At the rev-vdW-DF2 level, the band of the symmetric Si-C stretch of CH3 bonded to Si (one mode per cell) at the reacting site after the step SiMe3(NMe2) → SiMe3* + NMe2* on bare Cu(100) surface (cell area 1.0 nm²) (remark: the product may have lower forms) shows an average length of the stretching bonds of 1.907 Å.
According to PBEsol, the band of the O-H stretch of OH bonded to Si (2 modes per cell) at the reacting site before the step O-H* + HfCl4 → O-HfCl3* + HCl on α-cristobalite SiO2(101) with a trimethylsiloxy grafting density of 2.4 nm⁻² and 2.4 OH groups per nm² (cell area 1.6 nm²) (remark: one of several forms of this termination) has an average length of the stretching bonds of 0.974 Å.
According to rev-vdW-DF2, the band of the symmetric C-H stretch of CH2 bonded to C and Ir (one mode per cell) at the reacting site after the step Pt(MeCp)Me3 → C9H15Pt* + H* (Pt(MeCp)Me3 dissociates at a C-H bond of the ring's methyl) on bare Ir(111) surface (cell area 1.0 nm²) (remark: the product may have lower forms) has an average length of the stretching bonds of 1.098 Å.
At the r2SCAN+rVV10 level, the band of the symmetric Ge-H stretch of GeH3 bonded to Ge (one mode per cell) at the reacting site after the step Ge2H6(g) → GeH3* + GeH3* (at the two atoms of one dimer (bare Si and bare Ge)) on otherwise hydrogen-saturated 2×1 silicon (001) surface (cell area 2.4 nm²) (remark: the product may have lower forms) shows an average length of the stretching bonds of 1.530 Å and a Cartesian spring constant between the bonded atoms along the internuclear axis of 15.7 eV/Å².
According to r2SCAN+rVV10, the band of the Ge-S stretch of SH bonded to Ge (2 modes per cell) at the reacting site before the step S-H* + MoO2Cl2 → S-MoO2Cl* + HCl on (SH + H)/Ge(100)-(2×1) with one pair on every dimer and all pairs oriented alike along the row (cell area 1.3 nm²) has an average length of the stretching bonds of 2.242 Å and a Cartesian spring constant between the bonded atoms along the internuclear axis of 10.4 eV/Å².
According to PBEsol, the band of the Al-O stretch of OH bonded to two Al (mixed with the rock of CH3 bonded to Si; antisymmetric Si-C stretch of CH3 bonded to Si; one mode per cell) at the reacting site before the step O-SiMe3* + ZnEt2 → O-ZnEt* + SiMe3Et (earlier: SiMe3(NMe2) binds at O-H and loses NMe2 as HNMe2) on hydroxylated α-Al2O3(0001) (15.3 bridging OH/nm²) (cell area 1.4 nm²) has an average length of the stretching bonds of 1.823 Å.
According to r2SCAN+rVV10, the band of the symmetric Mo-C stretch of CH3 bonded to three Mo (one mode per cell) at the reacting site after the step InMe3 → InMe2* + Me* on bare Mo(110) surface (cell area 1.1 nm²) (remark: the product may have lower forms) has an average length of the stretching bonds of 2.335 Å and a Cartesian spring constant between the bonded atoms along the internuclear axis of 3.8 eV/Å².
At the PBEsol level, the band of the antisymmetric Zr-O stretch of O bonded to Hf and two Zr (mixed with the skeletal bend at Hf bonded to three Cl and three O; one mode per cell) at the reacting site after the step O-H* + HfCl4 → O-HfCl3* + HCl on hydroxylated m-ZrO2(001) (7.5 μ-OH per nm²) (cell area 1.1 nm²) (remark: the product may have lower forms) shows an average length of the stretching bonds of 2.058 Å.
At the rev-vdW-DF2 level, the band of the antisymmetric N-H stretch of weakly hydrogen-bonded NH2 bonded to Si (one mode per cell) at the reacting site before the step N-H* + SiCl4 → N-SiCl3* + HCl on β-phase Si3N4 (0001) surface with areal densities of 6.0 NH2/nm² and 6.0 NH/nm² (cell area 1.5 nm²) shows an average length of the stretching bonds of 1.021 Å.
According to r2SCAN+rVV10, the band of the Hf-Cl stretch of Cl bonded to Hf (one mode per cell) at the reacting site after the step O-H* + O-HfCl3* → (O)2HfCl2* + HCl (earlier: HfCl4 binds at O-H and loses Cl as HCl) on amorphous InGaZnO4 with 6.9 OH per nm² (1.2 nm² cell) (remark: one small patch, and a learned potential made the glass; the product may have lower forms) has an average length of the stretching bonds of 2.371 Å and a Cartesian spring constant between the bonded atoms along the internuclear axis of 12.6 eV/Å².
According to PBEsol, the band of the symmetric B-H stretch of BH2 bonded to two Si (one mode per cell) at the reacting site after the step B2H6(g) → BH3* + BH3(g) (at the two atoms of one dimer (bare Si and bare Si)) on otherwise H-covered Si0.25Ge0.75(001)-2×1 (2.5 nm² cell) (remark: the product may have lower forms) has an average length of the stretching bonds of 1.211 Å.
At the rev-vdW-DF2 level, the band of the Si-O stretch of OH bonded to Si (the higher in wavenumber of 2 such; one mode per cell) at the reacting site before the step O-H* + HfCl4 → O-HfCl3* + HCl on (0001) face of 4H-SiC with each surface silicon capped by a single OH group (cell area 1.0 nm²) (remark: an idealized termination) shows an average length of the stretching bonds of 1.670 Å.
According to r2SCAN+rVV10, the band of the antisymmetric Si-C stretch of CH3 bonded to Si (mixed with the rock of CH3 bonded to Si; 2 modes per cell) at the reacting site after the step N-H* + SiMe3(NMe2) → N-SiMe3* + HNMe2 on AlN(10-10), with one NH2 on each top Al and one H on each top N (0.9 nm² cell) (remark: the product may have lower forms) has an average length of the stretching bonds of 1.876 Å, a Cartesian spring constant between the bonded atoms along the internuclear axis of 14.2 eV/Å² and a fraction of the band's vibrational character from the assigned motion of 55 %.
According to rev-vdW-DF2, the band of the antisymmetric C-H stretch of CH3 bonded to two Rh (one mode per cell) at the reacting site after the step OMe* → O* + CH3* (earlier: OMe is adsorbed alone) on bare Rh(111) surface (cell area 1.0 nm²) (remark: the product may have lower forms) has an average length of the stretching bonds of 1.102 Å.
At the r2SCAN+rVV10 level, the band of the symmetric Ru-C stretch of CH3 bonded to two Ru (one mode per cell) at the reacting site after the step AlMe3 → AlMe2* + Me* on bare Ru(0001) surface (cell area 1.0 nm²) (remark: the product may have lower forms) shows an average length of the stretching bonds of 2.205 Å and a Cartesian spring constant between the bonded atoms along the internuclear axis of 4.8 eV/Å².
At the PBEsol level, the band of the antisymmetric Sn-O stretch of O bonded to Hf and three Sn (the higher in wavenumber of 2 such; one mode per cell) at the reacting site after the step HfCl4 → HfCl3* + Cl* on bare (110) surface of rutile SnO2 (cell area 1.3 nm²) (remark: the product may have lower forms) shows an average length of the stretching bonds of 2.140 Å.